r2SCAN + T-matrix and Boltzmann transport run on indium gallium zinc oxide in #160, Sr-for-Ga substitution, ordered host, defect charge -1, defect density 1E20/cm³, carrier scattering of phonons omitted, direction-averaged (remark: this method missed its lab check on dopants that give free carriers; the real, disordered material conducts heat much less well) finished: κ_lat at 300 K with the defects modeled as pure mass disorder = 23.8 W/(m K)
PBEsol (partly with r2SCAN force constants) + T-matrix and Boltzmann transport run on wurtzite AlN in P63mc, interstitial Co, charge -1, no free-carrier scattering, averaged over directions (remark: the same calculation in r2SCAN missed its lab check on dopants that give free carriers; the defect's scattering is probably a little low; from a small supercell, whose images affect the defect strongly) finished: κ_lat(300 K) at a defect concentration of 1×10¹⁷ cm⁻³ = 312 W/(m K), kL (300 K, defect conc. 1e18 cm⁻³) = 303 W/(m K), lattice thermal conductivity at 300 K for a defect concentration of 1 × 10¹⁹ cm⁻³ = 249 W/(m K), phononic thermal conductivity at 300 K with 1 × 10²⁰ defects per cubic centimeter = 124 W/(m K), lattice thermal conductivity at 300 K for a defect concentration of 1 × 10²¹ cm⁻³ = 40.9 W/(m K)
HSE06 (partly with r2SCAN force constants) + T-matrix and Boltzmann transport run on diamond cubic Si in Fd-3m, I on Si's site, charge +2, 1 unpaired electron, no free-carrier scattering (remark: the same calculation in r2SCAN missed its lab check on dopants that give free carriers; leaves out scattering by the defect's spin or reorientation; rough, as it's largely extrapolated to long waves; from a small supercell, whose images affect the defect strongly) finished: lattice thermal conductivity at 300 K for a defect concentration of 1 × 10²¹ cm⁻³ = 17.9 W/(m K)
PBEsol (partly with r2SCAN force constants) + T-matrix and Boltzmann transport run on 3C-SiC in F-43m, S on C's site, charge +1, 1 unpaired electron, no free-carrier scattering, 1e20 defects/cm³ (remark: the same calculation in r2SCAN missed its lab check on dopants that give free carriers; leaves out scattering by the defect's spin or reorientation; may not be converged in the phonon mesh) finished: κ_lat at 300 K with the defects modeled as pure mass disorder = 373 W/(m K)